DFT results

Within r2SCAN, palladium incorporated on the copper sublattice in TbCu4In (F-43m) (site fraction 1/16) is found to have a density of states within about 0.4 eV of the Fermi level of 0.417 states/eV per atom, a spin polarisation near the Fermi level of -19.64 %, a net spin moment of the cell of 24.39 μB and a largest spin moment on one atom of 5.860 μB.

Within LDA, neutral antisite antimony on the scandium sublattice (site 1 of 2) in a sheet of Sc2Bi2Sb2Te9 (pure-element reservoirs, 30-atom supercell) (remark: doubtful: it includes the strain energy of another functional's geometry) is found to have a formation energy of 2.88 eV.

A freestanding sheet of Ta2CrS6 (C2/m) (2-layer-thick film) was studied in PBEsol, where its magnetic moment equals 0.28 μB/atom.

The (11-20) surface of SnGeSiO6 (P312) (9.6 Å film) was studied in HSE06, where its calculated smallest direct gap equals 3.458 eV.

A freestanding sheet of SbAsO3 (P2_1/c) (thickness 1 layer) was studied in LDA, where its electron affinity equals 2.25 eV.

Within HSE03, MnGa2SbO8 (Cmmm) is found to have a largest spin moment on one atom of 2.664 μB.

Within r2SCAN, MoNi2 (Cmcm) is found to have a density of states within about 0.2 eV of the Fermi level of 0.533 states/eV per atom.

Within PBEsol, V2Mo5 (C2/m) is found to have an elastic Debye temperature of 465.9 K.

Within r2SCAN+SOC, tin incorporated on the germanium sublattice in BaNi2Ge (P6_3/mmc) (site fraction 1/8) (remark: doubtful: it includes the strain energy of another functional's geometry) is found to have a substitution energy of 0.45 eV.

CuIn2S2Se2 (C2) was studied in PBEsol, where its density of states within about 0.4 eV of the Fermi level equals 0.605 states/eV per atom.

Within LDA, the (10-10) surface plane of Cd6S2Se3Te (P31m) (19.3 Å thick) is found to have a calculated smallest direct gap of 0.995 eV.

Within PBEsol, the (110) surface plane of Fe3Al5 (P4/mmm) (10.4 Å thick) is found to have a work function of 4.61 eV.

Within HSE06, the (100) surface plane of ordered In0.4Al0.6Sb (I-4m2) (4.5 Å thick) is found to have a surface energy of 0.44 J/m2.

Within EAM (force field), Ag3Cu (P4/nmm) is found to have a bulk modulus of 115 GPa.

Within PET-OMat-S (machine-learned potential), magnesium incorporated on the zinc sublattice (site 1 of 3) in CaZn11 (I4_1/amd) (site fraction 1/22) is found to have a substitution energy of -0.33 eV.

Within PET-OMAD-S (machine-learned potential), Cs2CaCd2S4 (C2/m) is found to have a bulk modulus of 28 GPa.

The neutral titanium vacancy (next to 2 Al, 2 Mo and 8 Ti) in Ti4MoAl3 (Cm) (pure-element reservoirs, 32-atom supercell) was studied in vdW-DF2 (remark: doubtful: it includes the strain energy of another functional's geometry), where its formation energy equals 1.82 eV.

Within MACE-MPA-0 (machine-learned potential), Cd5Zn2Se7 (R3m) is found to have an elastic constant C44 of 12.42 GPa and a Poisson's ratio (Hill average) of 0.346.

A neutral Pt-on-Ti antisite (6-fold site) in Ti6PtGe2 (P-62m) (27-atom cell) was studied in r2SCAN, where its density of states within about 0.4 eV of the Fermi level equals 0.879 states/eV per atom.

Silicon incorporated on the molybdenum sublattice in 3R-molybdenum disulphide (site fraction 1/12) was studied in rVV10 (remark: doubtful: the moment doesn't fit the electron count, so bands are partly filled on this k-mesh), where its net spin moment of the cell equals 1.873 μB and its largest spin moment on one atom equals 0.226 μB.

The neutral tungsten vacancy in WSSe (Pnnm) (pure-element reservoirs, 24-atom supercell) was studied in LDA (remark: doubtful: it includes the strain energy of another functional's geometry), where its formation energy equals 5.13 eV.

The (001) surface of TaTi2O6 (P42/mnm) (4.5 Å film) was studied in r2SCAN, where its surface energy equals 1.70 J/m2.

The (001) surface plane of SrIrSi (P2_13) (9.7 Å thick) was studied in r2SCAN, where its surface energy equals 1.08 J/m2.

The (10-10) surface plane of AuRhO2 (P6_3/mmc) (5.3 Å thick) was studied in r2SCAN+D3(BJ), where its electron affinity equals 4.91 eV.

Lithium incorporated on the gold sublattice (next to 12 Au) in NiAu3 (P4/mmm) (site fraction 1/24) was studied in r2SCAN+SOC (remark: doubtful: it includes the strain energy of another functional's geometry), where its substitution energy equals -1.36 eV.

Within r2SCAN, Na3InP2O8 (C2/m) is found to have a lattice constant a of 8.635 Å, a lattice constant b of 5.465 Å and a lattice constant c of 7.023 Å.

The (110) surface plane of Sc5PdGa4 (P4/mmm) (9.4 Å thick) was studied in HSE06 (remark: doubtful: it includes the strain energy of another functional's geometry), where its surface energy equals 1.28 J/m2.

Within PBEsol, Ti3Ru3Ni2Al2 (Amm2) is found to have a bulk modulus of 207 GPa.

Bi substituting for P in MgGeP2 (I-42d) (3.12% Bi) was studied in AK13, where its calculated widest gap near the Fermi level equals 2.103 eV and its calculated gap between filled and empty levels equals 2.103 eV. As measured, undoped MgGeP2 (sphalerite, F-43m) has a band gap of 2.0 eV.

Se substituting for As (site 1 of 3) in Ga8PAs7 (Fmm2) (1 in 21) was studied in HSE06, where its calculated widest gap near the Fermi level equals 1.357 eV and its calculated gap between filled and empty levels equals 0.000 eV.

InGa2AsSb2 (Imm2) was studied in HSE06, where its calculated band gap equals 0.59 eV.

Within HSE06, La2CuZn4Al3 (P-4m2) is found to have a bulk modulus of 73 GPa.